Task: estimate the GW (G₀W₀@r2SCAN) result for Cs2CaCd2S4 (C2/m) (on the lattice of Cs2CaCd2Se4).
Answer: computed bandgap 3.4 eV

Task: estimate the r2SCAN result for V2ScYO8 (I-4m2).
Answer: CBM effective mass 1.16 m₀

Task: estimate the HSE06 result for Al2CuNi (P-6m2).
Answer: E_form -0.3 eV/atom

Task: estimate the HSE06 result for IrRu3 (P63/mmc) (remark: doubtful: it includes the strain energy of another functional's geometry).
Answer: E_form 0.0 eV/atom

Task: estimate the PBEsol result for ilmenite-type ZnGeO3 (R-3) (-1.5% biaxial strain in the (11-20) plane).
Answer: lowest optical phonon frequency at Γ (imaginary shown as negative) 133.1 cm-1, average ε∞ 4.432 and zero-frequency electronic refractive index (directional average) 2.105

Task: estimate the BEEF-vdW result for AlGa4P4As (Imm2).
Answer: computed minimum direct band gap 1.379 eV

Task: estimate the r2SCAN result for In2Sc2S (R-3m) (-1.5% uniaxial deformation along [11-20]).
Answer: V/N 22 Å³ per atom

Task: estimate the r2SCAN result for Ni4W (I4/m) (+1.2% uniaxial deformation along [110]) (remark: without LO-TO splitting).
Answer: highest phonon wavenumber at q = 0 (without LO–TO splitting) 270 cm-1